amorphous In-Ga oxide (In:Ga = 1:2), H on metal at an O vacancy holding one H (charge -1; with two electrons trapped on metals) by HSE06 on r²SCAN geometries (remark: such values missed their lab check, which had only other elements; a learned potential made the glass; some sites may ionize in a larger cell; some sites aren't minima in HSE06; some sites include a lasting rearrangement of the glass; most sites are probably less stable than at charge +1) => average absolute value of C_Q(²H) across 25 sites 0.075 MHz, minimum magnitude of the ²H quadrupolar coupling constant C_Q over 25 sites 0.042 MHz, maximum magnitude of the ²H quadrupolar coupling constant C_Q over 25 sites 0.097 MHz, 1σ spread in the magnitude of C_Q(²H) across 25 sites 0.016 MHz, average of abs(C_Q) for hydrogen-2 over the 9 sites where it is bound to 1 Ga 0.081 MHz, average of abs(C_Q) for hydrogen-2 over the 6 sites where it is bound to 2 Ga 0.082 MHz